Simulation summary

Compound, Symmetry, Theory, Electronic gap at the PBEsol-1/2 level [eV]
BaSrC3, C2/m, PBEsol-1/2, 1.51